{"formula": "BaMg9Al3", "sg": "No. 12", "xc": "DFT (r2SCAN)", "reflectance (450 nm) [%]": 79, "reflectance (550 nm) [%]": 78, "reflectance (633 nm) [%]": 78, "reflectance (650 nm) [%]": 78}
{"formula": "Mn6FeCo", "sg": "No. 123", "xc": "DFT (r2SCAN)", "reflectance (450 nm) [%]": 56, "reflectance (550 nm) [%]": 57, "reflectance (633 nm) [%]": 57, "reflectance (650 nm) [%]": 57}
{"formula": "IrPtZn6", "sg": "No. 69", "xc": "DFT (r2SCAN)", "reflectance (450 nm) [%]": 57, "reflectance (550 nm) [%]": 61, "reflectance (633 nm) [%]": 67, "reflectance (650 nm) [%]": 68}
{"formula": "Np2MnIr3", "sg": "R-3m", "xc": "DFT (r2SCAN)", "reflectance (450 nm) [%]": 54, "reflectance (550 nm) [%]": 58, "reflectance (633 nm) [%]": 62, "reflectance (650 nm) [%]": 62}
{"formula": "HfTiN", "sg": "Pmn21", "xc": "DFT (r2SCAN)", "reflectance (450 nm) [%]": 49, "reflectance (550 nm) [%]": 47, "reflectance (633 nm) [%]": 47, "reflectance (650 nm) [%]": 47}
{"formula": "Mo6SbS8", "sg": "No. 148", "xc": "DFT (r2SCAN)", "reflectance (450 nm) [%]": 46, "reflectance (550 nm) [%]": 44, "reflectance (633 nm) [%]": 41, "reflectance (650 nm) [%]": 40}
{"formula": "Pd2PtAl3", "sg": "No. 123", "xc": "DFT (r2SCAN)", "reflectance (450 nm) [%]": 35, "reflectance (550 nm) [%]": 30, "reflectance (633 nm) [%]": 80, "reflectance (650 nm) [%]": 84}
{"formula": "TiNi3", "sg": "No. 194", "xc": "DFT (r2SCAN)", "reflectance (450 nm) [%]": 63, "reflectance (550 nm) [%]": 64, "reflectance (633 nm) [%]": 63, "reflectance (650 nm) [%]": 62}